orthorhombic Sr2CaNAs (Imma), S atom occupying an As lattice site, 1/6 substitution by GGA-PBEsol → substitution energy -0.41 eV
orthorhombic Nb13Rh3 (Amm2), Au atom occupying a Rh lattice site (next to 12 Nb and 2 Rh), 1/6 substitution by BLYP (remark: doubtful: it includes the strain energy of another functional's geometry) → substitution energy 0.87 eV
monoclinic Y4Ge7 (P2_1), Sb atom occupying a Ge lattice site (site 2 of 7), 1/28 substitution by r2SCAN+D3(BJ)+SOC (remark: doubtful: it includes the strain energy of another functional's geometry) → substitution energy 0.25 eV
orthorhombic TaNbFe2B2 (Amm2), Co atom occupying a Fe lattice site (next to 1 B, 4 Fe, 1 Nb and 4 Ta), 1/10 substitution by PET-OMat-S (machine-learned potential) → substitution energy 0.03 eV
rhombohedral CoPdGe2Si2 (R3m), Al atom occupying a Si lattice site (4-fold site), 1/8 substitution by r²SCAN → substitution energy -0.76 eV
monoclinic V5S8 (C2/m), Co atom occupying a vanadium lattice site (site 1 of 3), 1/10 substitution by r2SCAN+rVV10 → substitution energy 2.15 eV
cubic SrPt4In (F-43m), Al atom occupying an In lattice site, 1/4 substitution by r²SCAN → substitution energy 0.27 eV
tetragonal ScSnTe (P4/nmm), Ti atom occupying a Sc lattice site, 1/8 substitution by GGA-PBEsol → substitution energy 1.05 eV
trigonal HfNiAuAl (P-3m1), Sc atom occupying a Hf lattice site, 1/8 substitution by optB88-vdW (remark: doubtful: it includes the strain energy of another functional's geometry) → substitution energy -0.42 eV
cubic TbRuGa3 (Pm-3m), Ag atom occupying a Ru lattice site, 1/6 substitution by r²SCAN (remark: doubtful: the cells may be in different spin or electronic states, so their differences needn't come from the stated change) → substitution energy -0.08 eV
cubic Nb3Al2C (P4_132), As atom occupying an Al lattice site, 1/8 substitution by GGA-PBEsol (remark: doubtful) → substitution energy 0.57 eV
ZrNbO4F (P2221), Cl substituting for O (next to 1 Nb), 1 in 16 by vdW-DF-cx (remark: doubtful: it includes the strain energy of another functional's geometry) → substitution energy 2.41 eV
cubic AuCu4In (F-43m), Ge atom occupying an In lattice site, 1/4 substitution by DFT-LDA (remark: doubtful: it includes the strain energy of another functional's geometry) → substitution energy 0.71 eV
orthorhombic FrRb4H5 (Immm), Cl atom occupying a H lattice site (site 1 of 3), 1/15 substitution by GGA-PBEsol → substitution energy -3.45 eV
monoclinic Ta2NbWSi8 (P2/m), vanadium atom occupying a Ta lattice site (site 2 of 2), 1/8 substitution by GGA-PBEsol → substitution energy 0.16 eV
rhombohedral ScBi2InO6 (R3), Sn atom occupying a Bi lattice site (site 2 of 2), 1/8 substitution by DFT-LDA (remark: doubtful: it includes the strain energy of another functional's geometry) → substitution energy 0.20 eV
rhombohedral TiNbC (R3m), Si atom occupying a C lattice site (site 2 of 2), 1/8 substitution by r2SCAN+SOC → substitution energy 3.09 eV
Sc5Ge3 (P63/mcm), In substituting for Sc (8-fold site), 1 in 20 by HSE → substitution energy 1.90 eV
rhombohedral Ti3Ni4 (R-3), Lu atom occupying a Ti lattice site, 1/12 substitution by GGA-PBEsol → substitution energy 0.30 eV
Ga3Al3P4As2 (Cm), Zn substituting for Ga (site 3 of 3), 1 in 9 by HSE (remark: doubtful: it includes the strain energy of another functional's geometry) → substitution energy 1.25 eV
hexagonal KTe (P-62m), Sr atom occupying a K lattice site (site 1 of 2), 1/18 substitution by TM (remark: doubtful: it includes the strain energy of another functional's geometry) → substitution energy -1.57 eV
β-MoSi2 (P6_222), Pt atom occupying a Si lattice site, 1/18 substitution by GGA-PBEsol → substitution energy 0.98 eV
hexagonal Cu3In (P6_3/mmc), Hg atom occupying an In lattice site, 1/6 substitution by LAK (remark: doubtful: it includes the strain energy of another functional's geometry) → substitution energy 1.05 eV
tetragonal SnHg3Se4 (I-42m), Cu atom occupying a Sn lattice site, 1/4 substitution by PET-MAD-S 1.6 (machine-learned potential) → substitution energy -0.84 eV